r2SCAN gives YZrGa3 (Cmcm) a number of 4d electrons per yttrium atom in filled states of 2.0, an occupied Y 4d band centre relative to EF of -2.10 eV, a number of 4d electrons per zirconium atom in filled states of 3.0, an occupied Zr 4d band centre relative to EF of -1.54 eV, a number of 4s electrons per gallium atom in filled states of 1.0 and an occupied Ga 4s band centre relative to EF of -7.02 eV.
r2SCAN gives CsNa3P4O12·4H2O (Imm2) a number of 5p electrons per cesium atom in filled states of 6.0, an occupied Cs 5p band center relative to the valence band maximum of -5.53 eV, a number of 1s electrons per hydrogen atom in filled states of 0.4, an occupied H 1s band center relative to the valence band maximum of -5.94 eV, a number of 3p electrons per phosphorus atom in filled states of 1.2 and an occupied P 3p band center relative to the valence band maximum of -5.22 eV.
r2SCAN predicts that YPtSn4 (Cmcm) has a number of 5p electrons per tin atom in filled states of 2.6 and an occupied Sn 5p band centre relative to EF of -3.44 eV.
r2SCAN gives Mg4Au2Ga5 (P2/m) a number of 5d electrons per gold atom in filled states of 9.7, an occupied Au 5d band centre relative to EF of -5.43 eV, a number of 4s electrons per gallium atom in filled states of 1.4, an occupied Ga 4s band centre relative to EF of -6.19 eV, a number of 4p electrons per gallium atom in filled states of 2.5 and an occupied Ga 4p band centre relative to EF of -3.42 eV.